{"compound": "Ca2PdIn", "space_group": "P4/mmm", "method": "r²SCAN-L", "density of electronic states g(E) within roughly 0.2 eV on either side of the Fermi level [states/eV per atom]": 0.479, "average band velocity magnitude at E_F [10⁵ m/s]": 6.648}
{"compound": "Ba2Au6SiGe", "space_group": "P4mm", "method": "PET-MAD-S 1.6 (machine-learned potential)", "v_t (polycrystal) [km/s]": 1.491, "Debye temperature from elastic constants [K]": 174.6}
{"compound": "GaAl2AsSb2", "space_group": "I-4m2", "method": "HSE06 hybrid DFT", "E_f [eV atom⁻¹]": -0.36}
{"compound": "BaVF6(11-20) slab", "space_group": "R-3m", "system": "3.7 Å film", "method": "DFT (PBEsol)", "electron work function [eV]": 5.23}
{"compound": "MgTaPd6", "space_group": "P4/mmm", "system": "point defect V_{Pd}^{×} (next to 4 Mg and 8 Pd), 32-atom cell", "method": "r2SCAN meta-GGA", "density of electronic states g(E) within roughly 0.4 eV on either side of the Fermi level [states/eV per atom]": 0.417}
{"compound": "TiCoPtGa", "space_group": "R3m", "method": "r2SCAN meta-GGA", "remark": "doubtful: the average over energy may be far from the value at the Fermi level itself, and can even change the other way", "density of electronic states g(E) within roughly 0.4 eV on either side of the Fermi level [states/eV per atom]": 0.227}
{"compound": "Ba3SiCl2", "space_group": "Immm", "system": "point defect V_{Cl}^{×}, 30-atom cell, from the pure elements", "method": "PET-OMat-S (machine-learned potential)", "defect formation energy [eV]": 4.42}
{"compound": "InBiS", "space_group": "C2/m", "system": "2D slab, 2 layers", "method": "r²SCAN+D3(BJ)", "computed energy gap [eV]": 1.17}
{"compound": "Hf3ZrIr4Sn4", "space_group": "Pm", "method": "SevenNet-l3i5 (machine-learned potential)", "remark": "doubtful: it relaxed to a cell whose proportions differ from the given one's by over 8%", "volume per atom [Å3/atom]": 19.6}
{"compound": "WCo4Rh4", "space_group": "Cm", "method": "r²SCAN+rVV10", "computed energy gap [eV]": 0.00}
{"compound": "Y5ScCu4", "space_group": "P4/mmm", "system": "neutral Sc-on-Cu antisite (site 1 of 2), 40-atom cell", "method": "DFT (PBEsol)", "density of electronic states g(E) within roughly 0.4 eV on either side of the Fermi level [states/eV per atom]": 1.027}
{"compound": "Ti4Co3", "space_group": "R-3", "system": "point defect V_{Ti}^{×} (next to 6 Co and 2 Ti), 28-atom cell, Ti-rich", "method": "DFT (PBEsol)", "defect formation energy [eV]": 1.14}
{"compound": "Sc3GeS2(11-20) slab", "space_group": "P-3m1", "system": "7.4 Å film", "method": "r2SCAN meta-GGA", "average nearest-neighbor distance ⟨d_NN⟩ [Å]": 2.567, "film thickness measured between the outermost atomic centers [Å]": 6.227, "closest atom–atom distance [Å]": 2.492}
{"compound": "W2Co3Ni3", "space_group": "R32", "method": "PBEsol+DMFT", "largest paramagnetic-state d-shell local moment at long times [Bohr magnetons]": 0.169, "instantaneous d-shell moment (maximum over sites) [Bohr magnetons]": 1.446, "mass enhancement factor": 1.374}
{"compound": "NiTa2Se6", "system": "point defect P_{Se} (site 2 of 3) in a sheet, 1 in 18", "method": "r²SCAN+SOC", "density of electronic states g(E) within roughly 0.4 eV on either side of the Fermi level [states/eV per atom]": 0.229}
{"compound": "B1 cadmium monoxide(001) slab", "system": "7.1 Å film", "method": "PBEsol+SOC", "density of electronic states g(E) within roughly 0.2 eV on either side of the Fermi level [states/eV per atom]": 0.165}
{"compound": "Sc2AgGa", "space_group": "P4/mmm", "system": "Sn substituting for Ga, 1 in 8", "method": "DFT (PBEsol)", "substitution energy E_sub [eV]": 0.07}
{"compound": "Sr4Po3S", "space_group": "Pm-3m", "method": "r2SCAN meta-GGA", "E_f [eV atom⁻¹]": -1.85}
{"compound": "PtPd4Bi", "space_group": "C2/m", "method": "r2SCAN meta-GGA", "cell parameter a [Å]": 4.950, "length of lattice vector b [Å]": 8.591, "c lattice constant [Å]": 4.898}
{"compound": "La2InGa(110) slab", "space_group": "Fm-3m", "system": "10.8 Å film", "method": "DFT (PBEsol)", "surface energy [J/m²]": 0.87}
{"compound": "HfCoGe(100) slab", "space_group": "Pnma", "system": "9.6 Å film", "method": "DFT (PBEsol)", "surface energy [J/m²]": 2.41}
{"compound": "Pt3TeSe5", "space_group": "R3", "system": "2D slab, 1 layer", "method": "HSE06+D3(BJ)", "remark": "doubtful: it includes the strain energy of another functional's geometry", "E_f [eV atom⁻¹]": -0.25}
{"compound": "CaZn3Ga", "space_group": "I4mm", "system": "point defect Pb_{Ga}, 1 in 5", "method": "MS0", "density of electronic states g(E) within roughly 0.4 eV on either side of the Fermi level [states/eV per atom]": 0.371}
{"compound": "Al2GeTe", "space_group": "I-42d", "system": "(110) surface, 10.5 Å film", "method": "HSE06 hybrid DFT", "surface energy [J/m²]": 0.65}